Simulation summary

Crystal & Space group & Case & Theory & Remark & Result \\
\hline
L12 Co$_{3}$Ta & - & point defect $\mathrm{Cu_{Co}}$, site fraction 1/24 & DFT-LDA & - & N(E) within ~0.4 eV of E$_{F}$ 1.081 states/eV per atom \\
delta′-niobium mononitride & P6$_{3}$/mmc & point defect $\mathrm{B_{N}}$, site fraction 1/18 & HSE12s & - & N(E) within ~0.4 eV of E$_{F}$ 0.212 states/eV per atom \\
CsClF$_{6}$ & R$\bar{3}$ & - & SevenNet-l3i5 (machine-learned potential) & - & min. optical phonon freq. at Γ (imag. as negative) 28.66 1/cm \\
Y$_{2}$La$_{3}$Mg & P4/mmm & (101) face, 10.6 Å thick film & DFT-LDA & doubtful: it includes the strain energy of another functional's geometry & γ$_{surf}$ 1.03 J/m² \\
InAgAuPd & I$\bar{4}$m2 & - & DFT (PBEsol) & - & bulk modulus B 142 GPa \\
Sb$_{2}$AsS$_{2}$ & C2/m & - & vdW-DF2 & - & calculated highest occupied to lowest unoccupied eigenvalue gap 0.175 eV \\
LaHfRh2 & P4/mmm & - & PET-MAD-S 1.6 (machine-learned potential) & - & G$_{VRH}$ 26.26 GPa; polycrystalline Young's modulus (Hill) 73.77 GPa; C$_{11}$ 181.0 GPa; C$_{12}$ 108.3 GPa; C$_{13}$ 99.37 GPa; C$_{33}$ 187.0 GPa \\
Pd$_{6}$La$_{2}$P & - & (0001) film, approximately 11 Å thick, indexed in the ordered unit cell, with Cu on the outermost Pd sites & DFT (PBEsol) & - & mean distance to the closest neighbouring atom 2.534 Å; vertical height h between the lowest and highest atoms 8.798 Å; distance from a substituted site to the nearest host atom in the film 2.312 Å \\
V$_{2}$CoS$_{4}$ & C2/m & - & optB88-vdW & - & calculated E$_{g}$ 0.00 eV \\
YCu4Al2 & I4/mmm & Ni substituting for Cu, 1 in 16 & vdW-DF-C09 & doubtful: it includes the strain energy of another functional's geometry & substitution energy -0.32 eV \\
HfTaNb2C4 & R3m & (11-20) surface, 7.9 Å film & r²SCAN+SOC & - & work function 3.66 eV \\
IrLu$_{6}$O$_{12}$ & R$\bar{3}$ & - & HISS & - & net spin moment 0.16 μB/atom \\
Y3RuAu2 & P4/mmm & (110) surface, 9.8 Å film & PET-OMat-S (machine-learned potential) & - & γ$_{surf}$ 1.05 J/m² \\
magnesium aluminum oxide & Cmcm & point defect $\mathrm{Ti_{Mg}}$, site fraction 1/6 & DFT (PBEsol) & - & substitution energy 2.40 eV \\
Zn4SSe3 & P3m1 & (11-20) surface, 9.8 Å film & r2SCAN meta-GGA & - & IP 6.10 eV \\
Sn$_{2}$Al$_{3}$CoZr$_{3}$ & P$\bar{6}$2m & (10$\bar{1}$0) face, 6.0 Å thick film & HSEsol & - & calculated E$_{g}$ 0.00 eV \\
Cu$_{2}$La$_{2}$O$_{5}$ & Pbam & - & PBEsol+DMFT & - & largest paramagnetic-state d-shell local moment at long times 0.778 μ_B; instantaneous d-shell moment (maximum over sites) 0.921 μ_B \\
AlCuRhSc & F$\bar{4}$3m & (110) face, 10.9 Å thick film & HSE06 hybrid DFT & - & work function 3.94 eV \\
MgIn2S2Te2 & C2 & - & WC & - & electron effective mass 0.17 mₑ \\
Bi$_{2}$OS$_{2}$ & Cmc2$_{1}$ & - & r2SCAN meta-GGA & - & cell volume per atom 22.7 Å^3/atom \\
AuNiPd$_{2}$ & P4/mmm & - & EAM (force field) & without LO-TO splitting & maximum zone-center phonon frequency (no LO-TO splitting) 226 1/cm \\
RhPd7 & Fm-3m & neutral Pd vacancy (next to 12 Pd), 32-atom cell & MVS & - & N(E) within ~0.4 eV of E$_{F}$ 1.715 states/eV per atom \\
Nb$_{3}$CAs & Cmcm & - & r2SCAN meta-GGA & - & a 3.366 Å; b lattice parameter 10.76 Å; cell length c 8.194 Å; calculated density 8.183 g cm⁻³; mean distance to the closest neighbouring atom 2.272 Å; mean Nb–neighbor distance (2 nearest neighbors) 2.200 Å \\
TiRuP & P-62m & (10-10) surface, 5.4 Å film & r²SCAN+SOC & doubtful: it includes the strain energy of another functional's geometry & γ$_{surf}$ 2.51 J/m² \\